First-principles data

ScAl3N4 (Pm-3m), neutral vacant N site (Va_{N}) (next to 4 Al and 2 Sc), 32 atoms/cell by r²SCAN → total magnetic moment per cell 1 Bohr magnetons, largest local magnetic moment (spin contribution) 0.079 Bohr magnetons
alumina (R-3), neutral vacant Al site (Va_{Al}) (site 3 of 3), 40 atoms/cell by TPSS → total magnetic moment per cell 3 Bohr magnetons, largest local magnetic moment (spin contribution) 0.517 Bohr magnetons
wurtzite boron arsenide, neutral vacant As site (Va_{As}), 36 atoms/cell by LDA (remark: doubtful) → total magnetic moment per cell 0.028 Bohr magnetons, largest local magnetic moment (spin contribution) 0.004 Bohr magnetons
BaZnPF (P4/nmm), neutral P antisite on the Zn site (P_{Zn}), 32 atoms/cell by GGA-PBE (remark: doubtful) → total magnetic moment per cell 0.186 Bohr magnetons, largest local magnetic moment (spin contribution) 0.025 Bohr magnetons
AlGaP2 (P3m1), neutral vacant P site (Va_{P}) (next to 1 Al and 3 Ga), 32 atoms/cell by GGA-PBE (remark: doubtful: the moment doesn't fit the electron count, so bands are partly filled on this k-mesh) → total magnetic moment per cell 0.558 Bohr magnetons, largest local magnetic moment (spin contribution) 0.051 Bohr magnetons
CdZn6O7 (C2/m), neutral vacant Zn site (Va_{Zn}) (site 2 of 3), 42 atoms/cell by vdW-DF-cx (remark: doubtful: the moment doesn't fit the electron count, so bands are partly filled on this k-mesh) → total magnetic moment per cell 1.752 Bohr magnetons, largest local magnetic moment (spin contribution) 0.120 Bohr magnetons
HfSiC2 (R3m), neutral vacant Hf site (Va_{Hf}), 28 atoms/cell by r²SCAN → total magnetic moment per cell 2 Bohr magnetons, largest local magnetic moment (spin contribution) 0.402 Bohr magnetons
In3GaSe3S (P3m1), Ga-site C (C_{Ga}), on 1 of 4 sublattice sites by revPBE+D3(BJ) (remark: doubtful: the moment doesn't fit the electron count, so bands are partly filled on this k-mesh) → total magnetic moment per cell 0.556 Bohr magnetons, largest local magnetic moment (spin contribution) 0.097 Bohr magnetons
YLuSi2O7 (C2), N substituting for O (site 3 of 4), 4.76% N by revPBE → total magnetic moment per cell 1 Bohr magnetons, largest local magnetic moment (spin contribution) 0.657 Bohr magnetons
KCuO (I4/mmm), neutral Cu interstitial, 36-atom cell by PBE+rVV10L → total magnetic moment per cell 1 Bohr magnetons, largest local magnetic moment (spin contribution) 0.162 Bohr magnetons
BiSb3Se2Te4, Sb-site Pb (Pb_{Sb}) (site 1 of 3) in a sheet, on 1 of 6 sublattice sites by r2SCAN+rVV10 (remark: doubtful: the moment doesn't fit the electron count, so bands are partly filled on this k-mesh) → total magnetic moment per cell 0.793 Bohr magnetons, largest local magnetic moment (spin contribution) 0.073 Bohr magnetons
WMoSe4 (P-3m1), Sb substituting for W, 1 in 6 by LDA (remark: doubtful) → total magnetic moment per cell 0.000 Bohr magnetons, largest local magnetic moment (spin contribution) 0.000 Bohr magnetons
Hf3ZrO8 (Pmm2), Hf-site Y (Y_{Hf}) (site 2 of 2), on 1 of 6 sublattice sites by LDA (remark: doubtful) → total magnetic moment per cell 0.017 Bohr magnetons, largest local magnetic moment (spin contribution) 0.002 Bohr magnetons
In2Al3As4Sb (R3m), neutral vacant As site (Va_{As}) (site 3 of 4), 30 atoms/cell by GGA-PBE → total magnetic moment per cell 0.912 Bohr magnetons, largest local magnetic moment (spin contribution) 0.165 Bohr magnetons
ScSi2TaO8 (I-4m2), Si-site Ga (Ga_{Si}) (site 2 of 2), on 1 of 6 sublattice sites by GGA-PBE (remark: doubtful: the moment doesn't fit the electron count, so bands are partly filled on this k-mesh) → total magnetic moment per cell 0.781 Bohr magnetons, largest local magnetic moment (spin contribution) 0.103 Bohr magnetons
WMoSe2Te2 (P3m1), W-site Sb (Sb_{W}) (next to 6 Se), 16.7% Sb doping by LDA (remark: doubtful) → total magnetic moment per cell 0.020 Bohr magnetons, largest local magnetic moment (spin contribution) 0.006 Bohr magnetons